Calculated properties

[r²SCAN] amorphous Ge0.8Si0.2O2 on 4H-SiC (remark: a learned potential made the glass): insulator density = 3.312 g/cm³, insulator's optical permittivity = 2.446
[r²SCAN] amorphous B0.9Al0.1O1.5 on 4H-SiC (remark: a learned potential made the glass): insulator density = 1.621 g/cm³, insulator's optical permittivity = 1.967
[r²SCAN] amorphous Al0.6Hf0.4O1.7/GaN gate stack (remark: a learned potential made the glass): insulator density = 5.740 g/cm³, insulator's optical permittivity = 3.253
[r²SCAN] amorphous Tm0.8Ti0.2O1.6/GaN gate stack (remark: a learned potential made the glass): insulator density = 8.023 g/cm³, insulator's optical permittivity = 3.973
[r²SCAN] amorphous Y2O3 on Si (remark: a learned potential made the glass; this method failed its lab check): insulator density = 4.997 g/cm³, insulator's optical permittivity = 3.810
[r²SCAN] amorphous Si0.9La0.1O1.42N0.35/4H-SiC gate stack (remark: a learned potential made the glass): insulator density = 2.779 g/cm³, insulator's optical permittivity = 2.592
[r²SCAN] amorphous Y0.8Nb0.2O1.7/GaN gate stack (remark: a learned potential made the glass): insulator density = 4.928 g/cm³, insulator's optical permittivity = 3.976
[r²SCAN] amorphous Ga0.7Zr0.3O1.65 on SiGe (remark: a learned potential made the glass; this method failed its lab check): insulator density = 5.036 g/cm³, insulator's optical permittivity = 3.700
[r²SCAN] amorphous Sn0.9Si0.1O2 on InGaAs2 (remark: a learned potential made the glass; this method failed its lab check): insulator density = 5.418 g/cm³, insulator's optical permittivity = 3.654
[r²SCAN] amorphous HfO2/SiGe gate stack (remark: a learned potential made the glass; this method failed its lab check): insulator density = 8.912 g/cm³, insulator's optical permittivity = 4.128
[r²SCAN] amorphous HfN0.19O1.71/1L MoSe2 gate stack (remark: a learned potential made the glass; this method failed its lab check): insulator density = 9.211 g/cm³, insulator's optical permittivity = 4.431
[r²SCAN] amorphous Si0.9Dy0.1O1.95/1L WS2 gate stack (remark: a learned potential made the glass; this method failed its lab check): insulator density = 2.776 g/cm³, insulator's optical permittivity = 2.263
[r²SCAN] amorphous Ge0.9Be0.1O1.9 on 4H-SiC (remark: a learned potential made the glass): insulator density = 3.449 g/cm³, insulator's optical permittivity = 2.503
[r²SCAN] amorphous Pr0.7Ta0.3O1.8/GaN gate stack (remark: a learned potential made the glass): insulator density = 6.797 g/cm³, insulator's optical permittivity = 3.998
[r²SCAN] amorphous Zr0.9Al0.1O1.95/GaN gate stack (remark: a learned potential made the glass): insulator density = 5.057 g/cm³, insulator's optical permittivity = 4.309
[r²SCAN] amorphous Ga0.8Hf0.2O1.6 on Ge (remark: a learned potential made the glass; this method failed its lab check): insulator density = 5.862 g/cm³, insulator's optical permittivity = 3.481
[r²SCAN] amorphous Si0.9Mg0.1O1.16N0.5/GaN gate stack (remark: a learned potential made the glass): insulator density = 2.486 g/cm³, insulator's optical permittivity = 2.625
[r²SCAN] amorphous P0.9Ca0.1O2.35/GaN gate stack (remark: a learned potential made the glass): insulator density = 2.059 g/cm³, insulator's optical permittivity = 2.060
[r²SCAN] amorphous HfSiO4/4H-SiC gate stack (remark: a learned potential made the glass): insulator density = 5.170 g/cm³, insulator's optical permittivity = 2.932
[r²SCAN] amorphous Ca2Y2O5/GaN gate stack (remark: a learned potential made the glass): insulator density = 3.921 g/cm³, insulator's optical permittivity = 3.492
[r²SCAN] amorphous Zr0.7Mg0.3O1.7/InGaAs2 gate stack (remark: a learned potential made the glass; this method failed its lab check): insulator density = 4.769 g/cm³, insulator's optical permittivity = 4.091
[r²SCAN] amorphous Si0.6P0.4O2.2/1L WS2 gate stack (remark: a learned potential made the glass; this method failed its lab check): insulator density = 2.073 g/cm³, insulator's optical permittivity = 2.036
[r²SCAN] amorphous Mg0.8In0.2O1.1 on 4H-SiC (remark: a learned potential made the glass): insulator density = 3.938 g/cm³, insulator's optical permittivity = 3.263
[r²SCAN] amorphous Sn0.4Si0.6O2/GaN gate stack (remark: a learned potential made the glass): insulator density = 3.423 g/cm³, insulator's optical permittivity = 2.550
[r²SCAN] amorphous Zr0.2Si0.8O2/1L MoS2 gate stack (remark: a learned potential made the glass; this method failed its lab check): insulator density = 2.627 g/cm³, insulator's optical permittivity = 2.398
[r²SCAN] amorphous SiN1.04O0.44/InGaAs2 gate stack (remark: a learned potential made the glass; this method failed its lab check): insulator density = 2.609 g/cm³, insulator's optical permittivity = 3.225
[r²SCAN] amorphous Al0.5Hf0.5O1.5N0.17 on GaN (remark: a learned potential made the glass): insulator density = 6.534 g/cm³, insulator's optical permittivity = 3.666
[r²SCAN] amorphous Nd0.7Dy0.3O1.5/InAs gate stack (remark: a learned potential made the glass; this method failed its lab check): insulator density = 6.973 g/cm³, insulator's optical permittivity = 4.025
[r²SCAN] amorphous B0.7Y0.3O1.5/4H-SiC gate stack (remark: a learned potential made the glass): insulator density = 3.009 g/cm³, insulator's optical permittivity = 2.673
[r²SCAN] amorphous BInO3/4H-SiC gate stack (remark: a learned potential made the glass): insulator density = 4.615 g/cm³, insulator's optical permittivity = 3.122
[r²SCAN] amorphous La0.9Ti0.1O1.55/SiGe gate stack (remark: a learned potential made the glass; this method failed its lab check): insulator density = 6.003 g/cm³, insulator's optical permittivity = 4.311
[r²SCAN] amorphous Ta0.7Ga0.3O2.2/Si gate stack (remark: a learned potential made the glass; this method failed its lab check): insulator density = 6.275 g/cm³, insulator's optical permittivity = 3.552